Computed values

| Formula | Symmetry | System | Theory | Remark | Result | observed |
|---|---|---|---|---|---|---|
| ordered Hf₀.₅Ti₀.₅S₂ | P3̄m1, #164 | Sb dopant on a Hf site, doped with 25% antimony | revTPSS | doubtful: the moment doesn't fit the electron count, so bands are partly filled on this k-mesh | cell spin magnetic moment 0.556 μB; largest single-site spin moment (m_max) 0.091 μB | - |
| ordered ZnGa₀.₅Al₁.₅O₄ | R3̄m, #166 | - | PBEsol | - | unit cell dimension a 5.749 angstrom; unit-cell parameter c 14.24 angstrom | - |
| BiSbSTe₂ | Cm, #8 | - | PET-OMAD-S (machine-learned potential) | - | ΘD (elastic) 167.4 K | - |
| Fe₂GeS₂Se | Pc, #7 | - | PBEsol | doubtful | harmonic mean of the directional hole effective masses 2.017 m_e | - |
| vacancy-ordered double perovskite Rb₂SnBr₆ | Fm3̄m, #225 | (111) surface, 6.1 Å thick layer | r2SCAN | - | conduction band minimum below the vacuum level 4.51 eV | - |
| w-AlN | - | (101̄0) surface, 13.6 Å thick layer | MS2 | doubtful: it includes the strain energy of another functional's geometry | surface formation energy 2.31 J/m2 | - |
| Ti3CN2 | Immm | - | PBEsol | - | mean C–neighbor distance (6 nearest neighbors) 2.110 angstrom | - |
| fluorite MgF₂ | Fm3̄m, #225 | - | PBE | - | unit cell dimension a 4.995 angstrom; density 3.320 g/cc; mean distance to the closest neighbouring atom 2.163 angstrom; mean Mg–neighbor distance (8 nearest neighbors) 2.163 angstrom | MgF2 (sellaite, P42/mnm): density 3.15 g/cm³ (given as specific gravity) |
| hexagonal-diamond Ge | P63/mmc | (11-20) surface, 6.0 Å film, hydrogen-capped | PBE | - | calculated electronic band gap 1.86 eV | - |
| Li₃Ga₂ | R3̄m, #166 | (0001) surface, 13.8 Å thick layer | PBE | - | density of states within about 0.2 eV of the Fermi energy 0.418 states/eV per atom | - |
| ordered Zr₀.₂₅Ti₀.₇₅Si₀.₇₅Ge₀.₂₅ | Pm, #6 | Sb dopant on a Si site (site 2 of 3), with 16.7% antimony and +2.4% equibiaxial strain parallel to (001) in the ordered crystal's frame | LDA | - | density of states within about 0.4 eV of the Fermi energy 0.512 states/eV per atom | - |
| CoPt₂NiSi₂ | R3m, #160 | - | MACE-MPA-0 (machine-learned potential) | - | atomic volume 14.0 Å³/atom | - |
| Zr₂Au | I4/mmm, #139 | - | r2SCAN | doubtful: the average over energy may be far from the value at the Fermi level itself, and can even change the other way | density of states within about 0.4 eV of the Fermi energy 0.585 states/eV per atom | - |
| orthorhombic SnSe | Pnma, #62 | - | HSE06@PBE | - | calculated electronic band gap 1.00 eV | band gap 0.9 eV (Pnma, indirect) |
| Zn₃Hg₃S₄Se₂ | P1, #1 | - | PBE | - | excess enthalpy over a mechanical mixture of Cm Hg₃S₂Se and Cm Zn₃S₂Se 19.27 meV per atom | - |
| columbite-type SnO₂ | - | (100) surface, 9.5 Å thick layer | PBEsol | - | conduction band minimum below the vacuum level 6.80 eV | SnO2 (P42/mnm): electron affinity 4.9 eV |
| Hg2SeTe | R3m | - | PBEsol | - | calculated electronic band gap 0.00 eV | - |
| Cd₆TeS₃Se₂ | Cm, #8 | - | r2SCAN | - | unit cell dimension a 15.88 angstrom; b-axis lattice constant 4.307 angstrom; unit-cell parameter c 10.21 angstrom | - |
| Ti₂HfCN₂ | I4/mmm, #139 | - | PBEsol | - | atomic volume 10.4 Å³/atom | - |
| CdIn | Cmmm, #65 | (010) surface, 4.7 Å thick layer | PBEsol | doubtful | electronic density of states at the Fermi level N(EF) 0.678 states/eV per atom | - |
| zircon-type BNbO₄ | - | (110) surface, 4.4 Å thick layer | LDA | - | calculated electronic band gap 2.49 eV | - |
| ordered Ta₀.₅Nb₀.₅N | P6̄, #174 | Zr dopant on a Ta site (3-fold site), 1 out of 9 | PBEsol | doubtful: it includes the strain energy of another functional's geometry | substitution energy -0.76 eV | - |
| Ga₃Nb₃N₈ | Pm, #6 | Zn dopant on a Ga site (site 2 of 3), 1 out of 6 | PBE | doubtful | cell spin magnetic moment 0.906 μB | - |
| Cu3Ti-type Cu₃Sn | - | - | PBEsol | - | formation enthalpy -0.03 eV per atom | formation enthalpy -32.8 kJ/mol (orthorhombic Cu3Ti type) |
| Ga5As4Sb | Cm | neutral Ga-on-As antisite (site 2 of 4), 30-atom cell, from the pure elements | r2SCAN | doubtful | E_form 1.95 eV | - |
| AlAs | Cmc21 | neutral As vacancy, under -1% of biaxial strain in the (10-10) plane, 32-atom cell, Al-rich | PET-OMat-S (machine-learned potential) | - | E_form 2.54 eV | - |
| CoAg | P-6m2 | (11-20) surface, 6.7 Å film | PBE | doubtful | DOS spin polarization near EF -75.49 % | - |
| ordered Ga₀.₅Al₀.₅ | R3̄m, #166 | - | PET-MAD-S 1.6 (machine-learned potential) | - | formation enthalpy 0.08 eV per atom | - |
| Ge₆SiC | P3m1, #156 | (112̄0) surface, 9.6 Å thick layer | r2SCAN | - | ionization potential (IP) 4.59 eV | - |
| NbSb2O7F | Cmmm | - | PBE | - | mean Nb–neighbor distance (6 nearest neighbors) 1.993 angstrom | - |
| CaTe | - | (110) film, roughly 9 Å in thickness, outermost Ca sites occupied by Mg | vdW-DF-cx | - | conduction band minimum below the vacuum level 4.02 eV | - |
| ordered Hf₀.₅Ti₀.₅O₂ | Pc, #7 | (010) surface, 9.4 Å thick layer | vdW-DF-cx | - | conduction band minimum below the vacuum level 4.70 eV | - |